Calculated properties

Crystal & Symmetry & Method & Remark & Enthalpy of mixing ΔH_mix with respect to pure P3121 selenium and P3121 sulfur [meV per atom] \\
\hline
S1 Se1 & #5 & DFT-LDA & doubtful: the cell and its end members may not have kept one structure & 33.84 \\
S3 Se1 & #152 & PET-MAD-S 1.6+D3(BJ) (machine-learned potential) & - & 25.05 \\
S2 Se1 & #5 & revPBE+D3(BJ) & doubtful: it includes the strain energy of another functional's geometry & 21.55 \\